DFT results

1. ZrEuRbF7 in Cmcm: r2SCAN Eu magnetic moment 6.69 μB
2. Hf6ON in R-3: r2SCAN Hf 5d contribution to N(EF) in states per eV per Hf atom 0.43, O 2p contribution to N(EF) in states per eV per O atom 0.036, N 2p contribution to N(EF) in states per eV per N atom 0.055
3. Pb2MgLi6 in P-3m1: r2SCAN D(EF) 0.18 per eV per atom
4. Pd4LaP2 in P4_2/mnm: r2SCAN bulk modulus B 144 GPa
5. NpSr2Rb3Te6 in C2/m: r²SCAN+rVV10 magnetization M 0.00 μB per atom
6. PdPt2Br6 in C2/c: r²SCAN+rVV10 E above hull 60 meV per atom, crystal binding energy relative to isolated atoms 3.11 eV atom⁻¹, mass density 6.64 g/cm^3, heat of formation with spin-orbit effects included -0.251 eV atom⁻¹
7. Na3PbIn3O8 in R-3m: r2SCAN energy spacing of the two uppermost valence bands 0.00 eV
8. IrNbTi2 in Ama2: r2SCAN C11 335 GPa, C12 118 GPa, C13 123 GPa, C22 301 GPa, C23 179 GPa, C33 302 GPa